One Ne atom in vitreous SiO2 (TS geometry at one supercell's bottleneck, ringed by 6 Si and 6 O atoms and centred 2.3 Å from the nearest atom of the empty host, with a closest Ne–O contact of 2.51 Å) was studied in r²SCAN+rVV10 (remark: a learned potential made the glass), where its highest harmonic frequency from the guest-only partial Hessian equals 240 cm⁻¹ and its harmonic vibrational frequency of the guest's 2nd highest mode with the glass atoms frozen equals 220 cm⁻¹.